First-principles data

When wurtzite ZnS (P63mc) (+0.5% uniaxial strain along [0001]) is calculated with HSE06@PBE, the computed smallest direct gap is 3.454 eV. In the lab, unstrained ZnS (2H, P63mc) shows a band gap of 3.91 eV (2 K, gap at Gamma).

We ran PBEsol on InGaN2 (R-3m) and found that its elastic constant C33 is 413.6 GPa, its elastic constant C44 is 107.5 GPa, its Poisson's ratio (Hill average) is 0.301, its longitudinal speed of sound in a polycrystal is 6.324 km/s, its transverse speed of sound in a polycrystal is 3.372 km/s and its elastic Debye temperature is 504.6 K.